Computed values

According to DFT (LDA), Sr₅Ag (P4/mmm) has a formation enthalpy of -0.10 eV per atom.